First-principles data

## clean InAs (110), reaction Al (adatom) + In (top layer) → Al (top layer) + In (adatom) (incorporation of an adatom), in-plane supercell area 1.57 nm²
rev-vdW-DF2//r2SCAN+rVV10 results
remark: not checked against measurements
incorporation energy, with negative values meaning that incorporation is favored: -0.93 eV